DFT results

orthorhombic Ca<sub>3</sub>Au<sub>9</sub>In<sub>2</sub> (Immm, orthorhombic) by r2SCAN meta-GGA -> theoretical bandgap 0.0 eV